DFT results

3C-SiC, Pb incorporated on the Si sublattice (Pb_Si), neutral charge state | r²SCAN + T-matrix (remark: not checked against measurements) | resonant phonon-scattering frequency 3.4 THz